Simulation summary

cubic Al3Sc [Pm-3m], random substitution of aluminum by copper, 8% of Al sites, equivalent to 5.8 per 100 total lattice sites by DFT-PBEsol → minimum interatomic distance r_min for Cu-Cu pairs 2.87 angstrom, smallest separation between any copper atom and its nearest scandium neighbour 2.83 angstrom, smallest separation between any copper atom and its nearest aluminum neighbour 2.65 angstrom, minimum interatomic distance r_min for Sc-Sc pairs 3.98 angstrom, smallest separation between any scandium atom and its nearest aluminum neighbour 2.79 angstrom, minimum interatomic distance r_min for Al-Al pairs 2.74 angstrom